Computed values

## amorphous InGaZnO4 with 6.9 OH per nm², surface Zn atom (bonded to 4 O, and to Cl of the adsorbate; 3.4 Å below the adsorbate-free surface's top heavy atom) beside intact adsorbed SiCl4, coverage 0.86 per nm²
PBEsol ΔSCF on r²SCAN+rVV10 geometries results
remark: its lab check passed, but had no case like this; one small patch, and a learned potential made the glass; the surface is metastable, as it has a lower form; its calibration, in a metal, may not carry over; at best metastable, as a reacted form is lower
E_B(Zn 2p3/2) (adsorbate-free surface E_vac = 0, calibrated to one experimental line): 1025.96 eV

## hydroxylated wurtzite ZnO(0001), with 5.6 bridging OH per nm², surface Zn atom (bonded to 3 O, and to O of the adsorbate; 1.2 Å below the adsorbate-free surface's top heavy atom) beside reacted EtOH (split into C2H5O (on Zn) and H (on O)), coverage 0.92 per nm²
PBEsol ΔSCF on r²SCAN+rVV10 geometries results
remark: the slab has an unscreened polarization field; the slab's own field lowers the top's lines by roughly 0.2 eV against the substrate's; its calibration, in a metal, may not carry over; other products may be lower
E_B(Zn 2p3/2) (adsorbate-free surface E_vac = 0, calibrated to one experimental line): 1024.14 eV